Simulation summary

Calculations on the Ge2Si(11-20) surface in P3m1 (d_slab = 5.9 Å, hydrogen termination) with r2SCAN meta-GGA yield an ionization potential of 4.82 eV. With HSE06 hybrid DFT, we obtain for an atomically thin sheet of copper(I) iodide (CuI) in P3m1 (3-layer) an ionization potential of 5.56 eV. In the lab, CuI (F-43m) shows an ionisation energy of 6 eV (photoemission threshold).